MACE-MPA-0 (machine-learned potential) predicts that ordered SrZr₀.₅Ti₀.₅O₃ [I4/m, No. 87] (ε_biax = +0.75% in the (001) plane) has an energy relative to the unstrained cell of 1.262 meV/atom and a mean in-plane stress, positive in tension of 2.007 GPa.

Stillinger-Weber (force field) gives ordered Cd₀.₂₅Zn₀.₇₅Te [Cm, No. 8] (ε_biax = -2.25% in the (001) plane, all other strains zero) an energy relative to the unstrained cell of 11.06 meV/atom and a mean in-plane stress, positive in tension of -2.771 GPa.

SevenNet-l3i5 (machine-learned potential) gives ordered Hg₀.₅Zn₀.₅Se₀.₅Te₀.₅ [R3m, No. 160] (ε_biax = -2% in the (101̄0) plane) an energy relative to the unstrained cell of 4.466 meV/atom and a mean in-plane stress, positive in tension of -1.180 GPa.

PBE gives cubic gallium(III) arsenide (ε_biax = +1% in the (110) plane) (remark: doubtful: it includes the strain energy of another functional's geometry) an energy relative to the unstrained cell of -4.015 meV/atom.

PBE gives a 2D sheet of ordered WS₁.₅Se₀.₅ (in-plane strain: +0.75%, biaxial) an energy relative to the unstrained cell of 1.660 meV/atom and a mean in-plane stress, positive in tension of 1.233 N/m.

rev-vdW-DF2 gives hexagonal boron nitride (ε_biax = +2.4% in the (0001) plane) an energy relative to the unstrained cell of 32.24 meV/atom and a mean in-plane stress, positive in tension of 23.04 GPa.

PET-OMat-S (machine-learned potential) predicts that ordered Rb₀.₅K₀.₅MgF₃ [P4/mmm, No. 123] (ε_biax = -2.4% in the (001) plane, all other strains zero) has an energy relative to the unstrained cell of 8.392 meV/atom and a mean in-plane stress, positive in tension of -4.387 GPa.

PET-OMat-S (machine-learned potential) gives PdNiSi [P6̄2m, No. 189] (ε_biax = +1% in the (112̄0) plane) an energy relative to the unstrained cell of 1.750 meV/atom and a mean in-plane stress, positive in tension of 2.169 GPa.

PET-OMat-S (machine-learned potential) gives Ga₅AlP₃As₃ [Cm, No. 8] (uniaxially strained by +1% along [100]) an energy relative to the unstrained cell of 0.582 meV/atom and a uniaxial stress, positive in tension of 0.850 GPa.

r²SCAN gives ordered Ge₀.₁₂₅Si₀.₈₇₅ [C2/m, No. 12] (ε_biax = +1.5% in the (010) plane, all other strains zero) (remark: doubtful) an energy relative to the unstrained cell of 6.526 meV/atom.

PET-MAD-S 1.6 (machine-learned potential) gives Ti₇CN₆ [R3̄m, No. 166] (uniaxially strained by -3.6% along [11̄00]) an energy relative to the unstrained cell of 14.71 meV/atom and a uniaxial stress, positive in tension of -13.66 GPa.

EAM (force field) gives Co5Ni [P2/m] (+1.5% biaxial strain in the (001) plane) an energy relative to the unstrained cell of 5.732 meV/atom and a mean in-plane stress, positive in tension of 5.294 GPa.

MACE-MPA-0 (machine-learned potential) predicts that FeCoPt2B4 [Pm] (+1.6% biaxial strain in the (100) plane, other dimensions held) (remark: doubtful: it relaxed to a cell whose proportions differ from the given one's by over 8%) has an energy relative to the unstrained cell of 5.112 meV/atom and a mean in-plane stress, positive in tension of 4.937 GPa.

MACE-MPA-0 (machine-learned potential) predicts that Cr₇MoN₈ [Cm, No. 8] (ε_biax = -0.75% in the (001) plane) (remark: doubtful: the cells may differ in a second way, such as a distortion that only some of them made, so their differences needn't come from the stated change) has an energy relative to the unstrained cell of 0.861 meV/atom and a mean in-plane stress, positive in tension of -1.982 GPa.

AM05 gives In₂GaSb₃ [Imm2, No. 44] (uniaxially strained by +2.4% along [100]) (remark: doubtful) an energy relative to the unstrained cell of 3.150 meV/atom.

PET-OMAD-S (machine-learned potential) predicts that GaAl [R-3m] (-3% biaxial strain in the (0001) plane, other dimensions held) has an energy relative to the unstrained cell of 14.90 meV/atom and a mean in-plane stress, positive in tension of -5.246 GPa.

PBE predicts that ordered Zn₀.₅Cd₀.₅WO₄ [P2, No. 3] (+1.6% strain along [100], no Poisson relaxation) has an energy relative to the unstrained cell of 1.387 meV/atom and a uniaxial stress, positive in tension of 2.646 GPa.

PBE predicts that cubic double perovskite Ba₂BiTaO₆ (ε_biax = +1.6% in the (001) plane, all other strains zero) has an energy relative to the unstrained cell of 7.127 meV/atom and a mean in-plane stress, positive in tension of 4.540 GPa.

SevenNet-0 (machine-learned potential) gives indium(II) sulfide [I4/mcm, No. 140] (uniaxially strained by +0.75% along [001]) an energy relative to the unstrained cell of 0.267 meV/atom and a uniaxial stress, positive in tension of 0.444 GPa.

PET-MAD-S 1.6 (machine-learned potential) gives Ge3Si [P-4m2] (-2% biaxial strain in the (100) plane) an energy relative to the unstrained cell of 8.454 meV/atom and a mean in-plane stress, positive in tension of -3.112 GPa.

PBE gives ordered Hf₀.₇₅Ti₀.₂₅O₂ [P2/m, No. 10] (ε_biax = +1% in the (100) plane, all other strains zero) an energy relative to the unstrained cell of 3.533 meV/atom and a mean in-plane stress, positive in tension of 4.796 GPa.

PBEsol gives ZrO2 [P42/nmc] (+2.4% biaxial strain in the (001) plane) an energy relative to the unstrained cell of 21.30 meV/atom and a mean in-plane stress, positive in tension of 12.64 GPa.

CHGNet 0.3.0 (machine-learned potential) predicts that rhombohedral aluminium carbide [R3̄m, No. 166] (ε_biax = +3% in the (0001) plane, all other strains zero) has an energy relative to the unstrained cell of 22.99 meV/atom and a mean in-plane stress, positive in tension of 9.342 GPa.

r²SCAN predicts that ZrSiS [P4/nmm] (-0.8% biaxial strain in the (110) plane) has an energy relative to the unstrained cell of 2.077 meV/atom and a mean in-plane stress, positive in tension of -2.500 GPa.